Computed values

Formula; Functional; Valence band offset of the film with respect to the substrate [eV]; Conduction band offset of the film with respect to the substrate [eV]
P4/nmm LaSF(001) on P63/m LaBr3(10-11); r2SCAN+rVV10 with HSE06 band edges; 0.367; -1.68
MgTe2O5(001)/Cu2O(110); r2SCAN+rVV10 with HSE06 band edges; -1.01; 0.314
Pnnm RuSb2(010) on P63/mmc ScAl3C3(10-12), fit 2; r2SCAN+rVV10 with HSE06 band edges; 0.260; 0.0521
CaF2(110)/Sb2S3(100); r2SCAN+rVV10 with HSE06 band edges; -3.60; 4.11
BaO(100)/SrSnO3(010); r2SCAN+rVV10 with HSE06 band edges; 0.616; 0.269
GaAs(100)/RbN3(112); r2SCAN+rVV10 with HSE06 band edges; 2.69; -1.56
BeSiN2(010)/CaO(100); r2SCAN+rVV10 with HSE06 band edges; 1.44; 2.63
Pnma LaYO3(100) on Fddd Ag2SeO4(011); r2SCAN+rVV10 with HSE06 band edges; 0.379; 4.70
LaCrO3(100)/InSb(110); r2SCAN+rVV10 with HSE06 band edges; -2.35; 1.97
4H SiC(11-20)/trigonal SiO2(10-10); r2SCAN+rVV10 with HSE06 band edges; 3.00; -1.72
BaF2(110)/hexagonal MoTe2(0001); r2SCAN+rVV10 with HSE06 band edges; -3.38; 4.24
P42/mnm GeO2(101) on P63mc BeO(10-10); r2SCAN+rVV10 with HSE06 band edges; 0.609; -5.24